Simulation summary

formula, case, theory, remark, result
otherwise hydrogen-covered silicon (111) face, "band of the Si-H stretch of SiH3 bonded to Si (one mode per cell) at the reacting site after the step Si2H6(g) → Si2H5* + H* (at two neighbouring top atoms (bare Si and bare Si)), simulation cell of 1.2 nm²", DFT-PBEsol, "not checked against measurements; the product may have lower forms; rough, from few k-points", IR intensity per cell summed over both in-plane directions 70 km/mol
bare InP(110) surface with no adsorbates, "band of the symmetric C-H stretch of CH3 bonded to N (one mode per cell) at the reacting site after the step SiMe3(NMe2) → SiMe3* + NMe2*, simulation cell of 1.5 nm²", DFT-PBEsol, not checked against measurements; the product may have lower forms, out-of-plane IR intensity per cell 0.9 km/mol